{"compound": "gas-phase dissociative electron attachment e⁻ + HfF2(NMe2) → HfF2 + NMe2⁻", "method": "B2GP-PLYP-D3(BJ)//ωB97X-D3(BJ)", "remark": "not checked against measurements; the spin-orbit correction may lower a closed shell slightly too much", "0 K thermochemical threshold energy [eV]": 3.55}
{"compound": "Pt_5 on O-terminated TiN(111), O filling every site of the next N layer", "system": "most stable configuration found, no reaction with the surface", "method": "RPBE", "remark": "the same calculation in r2SCAN+rVV10 missed its lab check; rests on an intact structure that is metastable against reacting with the surface; a cluster changed between flat and heaped in this method; an idealized termination; the flat form isn't level", "per-atom energy with the bulk metal as zero [eV]": 1.90, "mean adsorption energy per atom relative to free atoms (positive = exothermic) [eV]": 2.93, "binding energy relative to separate adsorbed clusters of 3 and 2 atoms (positive if bound) [eV]": 3.10}